Simulation summary

With r²SCAN+rVV10 with HSE06 band edges, we obtain for rhombohedral copper aluminum oxide (011̄2) grown on InGaSb₂ (100) [zincblende (110)] a valence-band offset (film minus the substrate) of -1.64 eV and a conduction-band offset (film minus the substrate) of 1.74 eV.
Calculations on tantalum nitride (001) (rock salt type) with a lanthanum (111) overlayer with r²SCAN+rVV10 (remark: this method failed its lab check) yield a Young's contact angle of 0 °.